DFT results

Within r2SCAN+rVV10, a surface O atom (bonded to 2 Zr, and to Zr of the adsorbate; 0.3 Å below the adsorbate-free surface's top heavy atom) beside the adsorbed product of the step O-H* + ZrBr4 → O-ZrBr3* + HBr on hydroxyl-covered monoclinic ZrO$_{2}$($\bar{1}$11) with a bridging OH density of 4.5 × 10¹⁴ cm⁻² (coverage 0.75 per nm²) (remark: the product may have lower forms) is found to have a d$_{min}$(O–Zr) of 2.15 Å, a longest O–Zr bond length of 2.26 Å and an oxygen–zirconium bond distance to the adsorbate of 2.00 Å.